First-principles data

| compound | space group | system | method | remark | result |
|---|---|---|---|---|---|
| CsCl-type TiRu | - | (110) biaxial strain, ε∥ = +1.6%, ε⊥ = 0 | PBEsol | - | avg. NN distance rNN 2.652 Å; shortest bond length from Ti to its first coordination sphere 2.652 Å; longest Ti–X distance (X = first-shell neighbor) 2.680 Å |
| CsRbO | No. 216 | (001) biaxial strain, ε∥ = -1.5%, ε⊥ = 0 | PBEsol | - | avg. NN distance rNN 2.955 Å; shortest bond length from O to its first coordination sphere 2.955 Å; longest O–X distance (X = first-shell neighbor) 2.955 Å |
| Sr2TiRuO6 | No. 127 | (001) biaxial strain, ε∥ = +2%, ε⊥ = 0 | PBE | - | avg. NN distance rNN 2.126 Å; shortest bond length from Ru to its first coordination sphere 2.021 Å; longest Ru–X distance (X = first-shell neighbor) 2.030 Å |
| VTe2 | - | sheet | PBEsol | - | avg. NN distance rNN 2.681 Å; geometric thickness (center to center of the outermost atoms) 3.498 Å; unit-cell edge length a 3.520 Å; ⟨dNN⟩ (V site, 6-fold coordination) 2.681 Å |
| Al3P2As | Cm | on the lattice of Ga3P2As | r2SCAN | - | avg. NN distance rNN 2.375 Å; ⟨dNN⟩ (Al site, 4-fold coordination) 2.392 Å |
| SnGe5O3Se3 | - | atomically thin sheet | PBEsol | - | avg. NN distance rNN 2.094 Å; geometric thickness (center to center of the outermost atoms) 2.846 Å; unit-cell edge length a 5.759 Å; cell parameter along the b axis 8.496 Å; avg. 1NN shell distance (O site) 2.021 Å |
| Zr3Ge3N8 | No. 5 | (100) biaxial strain, ε∥ = +1%, ε⊥ = 0 | r2SCAN | - | avg. NN distance rNN 1.897 Å; shortest bond length from Zr to its first coordination sphere 2.023 Å; longest Zr–X distance (X = first-shell neighbor) 2.190 Å |
| PbGaGeH | No. 156 | - | PBEsol | doubtful | avg. NN distance rNN 2.133 Å |
| TaNbAsP | No. 44 | uniaxial ε_[100] = +2%, ε⊥ = 0 | PBE | - | avg. NN distance rNN 2.582 Å; shortest bond length from Ta to its first coordination sphere 2.589 Å; longest Ta–X distance (X = first-shell neighbor) 2.639 Å |
| Sr2HfTiO6 | No. 123 | uniaxial ε_[110] = +1.5%, ε⊥ = 0 | PBEsol | - | avg. NN distance rNN 2.149 Å; shortest bond length from Hf to its first coordination sphere 2.016 Å; longest Hf–X distance (X = first-shell neighbor) 2.083 Å |
| Na2CO3 | No. 12 | uniaxial ε_[001] = +3%, ε⊥ = 0 | PBEsol | - | avg. NN distance rNN 1.687 Å; shortest bond length from C to its first coordination sphere 1.298 Å; longest C–X distance (X = first-shell neighbor) 1.298 Å |
| Pt3Zn3Sn2 | Pmm2 | -2.4% uniaxial strain along [100], other dimensions held | PBEsol | - | avg. NN distance rNN 2.617 Å; shortest bond length from Sn to its first coordination sphere 2.757 Å; longest Sn–X distance (X = first-shell neighbor) 3.343 Å |
| Sn3S4Se2 | - | atomically thin sheet, in the unit cell of Mo3S4Se2 | PBEsol | - | avg. NN distance rNN 2.475 Å; geometric thickness (center to center of the outermost atoms) 6.521 Å; ⟨dNN⟩ (Sn site, 6-fold coordination) 2.725 Å |
| Hf3Zr2S10 | No. 164 | [1-100]–[11-20] shear strain: +1.5% | PBE+D3(BJ) | - | avg. NN distance rNN 2.541 Å; shortest bond length from S to its first coordination sphere 2.538 Å; longest S–X distance (X = first-shell neighbor) 2.557 Å |
| NiPd | No. 166 | in the unit cell of NiFe | PBEsol | - | avg. NN distance rNN 2.472 Å; ⟨dNN⟩ (Pd site, 12-fold coordination) 2.479 Å |
| Co3Cu2 | P3m1 | +2% biaxial strain in the (0001) plane, other dimensions held | PBE | - | avg. NN distance rNN 2.502 Å; shortest bond length from Cu to its first coordination sphere 2.555 Å; longest Cu–X distance (X = first-shell neighbor) 2.606 Å |